Computed values

Within GFN1-xTB (tight binding), wurtzite BP (+2% biaxial strain in the (0001) plane, other dimensions held) is found to have a strain energy per atom of 12.44 meV per atom and a mean in-plane stress (negative in compression) of 7.949 GPa.

TiVSi2 in Pmm2 (+2.4% biaxial strain in the (010) plane, other dimensions held) was studied in DFT (r2SCAN) (remark: doubtful), where its strain energy per atom equals 13.82 meV per atom.

thiospinel Co$_{3}$S$_{4}$ (+3.6% shear strain between [110] and [001]) was studied in SevenNet-l3i5 (machine-learned potential), where its strain energy per atom equals 2.121 meV per atom and its σ$_{shear}$ equals 1.318 GPa.

Ta2NbCrN4 in P3m1 (-2.25% biaxial strain in the (11-20) plane, other dimensions held) was studied in SevenNet-0 (machine-learned potential), where its strain energy per atom equals 19.87 meV per atom and its mean in-plane stress (negative in compression) equals -12.63 GPa.

Within MACE-MPA-0 (machine-learned potential), a free-standing 2D crystal of Mo2ReS3Se3 (in-plane strain: -1%, biaxial) is found to have a strain energy per atom of 3.553 meV per atom and a mean in-plane 2D stress (positive = tensile) of -1.879 N/m.

Within SevenNet-0 (machine-learned potential), Nb3WO8 in C2/m (-0.75% uniaxial strain along [010]) (remark: doubtful: it relaxed to a cell whose proportions differ from the given one's by over 8%) is found to have a strain energy per atom of 0.257 meV per atom and a uniaxial normal stress (compression negative) of -0.850 GPa.

Within DFT (PBE), CsCl-type CsI in Pm-3m (-3.6% biaxial strain in the (110) plane, other dimensions held) is found to have a strain energy per atom of 11.34 meV per atom and a mean in-plane stress (negative in compression) of -1.091 GPa.

Within PBE+D3(BJ), cubic Li$_{3}$Bi (+2.4% biaxial strain in the (001) plane) is found to have a strain energy per atom of 2.426 meV per atom and a mean in-plane stress (negative in compression) of 1.049 GPa.